{"compound": "HfZrO4", "space_group": "Pc, no. 7", "system": "C_O-V_O complex, C1-symmetry defect of charge +2 at a 3-fold coordinated oxygen site, polar orthorhombic structure with alternating (001) layers of hafnium and zirconium", "method": "r²SCAN", "length of the defect's C-O bond [Å]": 1.567, "net μ_spin [μ_B]": 0}
{"compound": "monoclinic HfO2", "space_group": "P21/c", "system": "C on O's site next to Y on Hf's site, charge +2, at a 3-fold site of O, C1 symmetry", "method": "RPBE at r2SCAN's lattice", "shortest C–O bond length at the defect [Å]": 1.379}
{"compound": "clean Rh(111)", "system": "C atom (in C4CrO4; bonded to O and Cr) of reacted Cr(CO)6 (split into C4CrO4 (on Rh) and 2 × CO (on Rh)), adsorption density 1.01 nm⁻²", "method": "r2SCAN+rVV10", "remark": "other products may be lower", "d_C-O [Å]": 1.14, "d_C-Cr [Å]": 1.88, "Δz above the uppermost heavy atom of the adsorbate-free surface [Å]": 3.8}